At the DFT-r2SCAN level, orthorhombic Mg2PtCu in Pmmm shows a Pt 5d partial density of states at the Fermi level per eV per Pt atom of 0.18 and a Cu 3d partial density of states at the Fermi level per eV per Cu atom of 0.066.